DFT results

Formula  Symmetry  System  Theory  Remark  Result
PbSnTe2  #160  -  r2SCAN+rVV10  -  calculated widest gap near the Fermi level 0.526 eV; calculated gap between filled and empty levels 0.526 eV
CaB2GeO6  #148  substitutional In impurity at the Ge site (InGe), substitution level 1/4  HSE06 hybrid DFT  -  calculated widest gap near the Fermi level 5.949 eV; calculated gap between filled and empty levels 0.000 eV; net spin moment of the cell 1 μB; largest spin moment on one atom 0.091 μB
CaCu2O4  #88  substitutional Lu impurity at the Ca site (LuCa), substitution level 1/4  HSE06 hybrid DFT  -  calculated widest gap near the Fermi level 1.838 eV; calculated gap between filled and empty levels 0.000 eV
chalcopyrite CuBSe2  -  substitutional Pt impurity at the Cu site (PtCu), substitution level 1/10  HSE06 hybrid DFT  -  calculated widest gap near the Fermi level 0.748 eV; calculated gap between filled and empty levels 0.704 eV; net spin moment of the cell 1 μB; largest spin moment on one atom 0.467 μB
Mg2HgTe3  #9  substitutional Ag impurity at the Mg site (AgMg) (site 1 of 2), Ag doping level: 8.33%  r2SCAN meta-GGA  -  calculated widest gap near the Fermi level 1.485 eV; calculated gap between filled and empty levels 0.000 eV
Ca3Cu2Zn2P4  P-3m1  neutral P vacancy (3-fold site), 33-atom cell  DFT (PBEsol)  doubtful  calculated widest gap near the Fermi level 0.243 eV
KCuTe  #194  -  HSE06 hybrid DFT  -  calculated widest gap near the Fermi level 1.680 eV; calculated gap between filled and empty levels 1.680 eV
InGa4P3As2  #119  neutral P-site vacancy (VP) (site 2 of 2), supercell of 30 atoms  HSE06 hybrid DFT  -  calculated widest gap near the Fermi level 1.183 eV; calculated gap between filled and empty levels 0.000 eV